Task: estimate the r²SCAN+SOC result for electrons in GeAsSe (Pnna).
Answer: thermopower S with 1e+18 carriers/cm³ at 900 K -700 uV/K, thermopower S with 1e+19 carriers/cm³ at 900 K -502 uV/K, thermopower S with 1e+20 carriers/cm³ at 900 K -306 uV/K and thermopower S with 1e+21 carriers/cm³ at 900 K -121 uV/K

Task: estimate the r²SCAN+U+SOC result for holes in 2H-BaNiO3 (P63/mmc).
Answer: thermopower S with 1e+18 carriers/cm³ at 900 K 886 uV/K, thermopower S with 1e+19 carriers/cm³ at 900 K 688 uV/K, thermopower S with 1e+20 carriers/cm³ at 900 K 489 uV/K and thermopower S with 1e+21 carriers/cm³ at 900 K 293 uV/K

Q: What does r²SCAN+SOC give for hole carriers in B1 neodymium monoantimonide (remark: The undoped crystal's own electrons and holes change the coefficient by 10 μV/K or more up to 10²¹ per cm³ at 300 K, up to 10²¹ at 600 K and up to 10²¹ at 900 K, and the second set's often at heavier doping and lower temperature too. Those values, of which some even have their sign reversed, hang on the overlap, and on giving electrons and holes the same relaxation time. r2SCAN can close a real gap. In the DFT code and without spin-orbit coupling, HSE06 gives these bands no gap)?
A: The thermopower S with 1e+18 carriers/cm³ at 900 K is -20 uV/K, the thermopower S with 1e+19 carriers/cm³ at 900 K is -19 uV/K, the thermopower S with 1e+20 carriers/cm³ at 900 K is -16 uV/K and the thermopower S with 1e+21 carriers/cm³ at 900 K is 29 uV/K.

Q: What does r²SCAN+SOC give for CB electrons in LiSrTa2O6(OH) (Ama2, #40)?
A: The thermopower S with 1e+18 carriers/cm³ at 900 K is -584 uV/K, the thermopower S with 1e+19 carriers/cm³ at 900 K is -386 uV/K, the thermopower S with 1e+20 carriers/cm³ at 900 K is -192 uV/K and the thermopower S with 1e+21 carriers/cm³ at 900 K is -60 uV/K.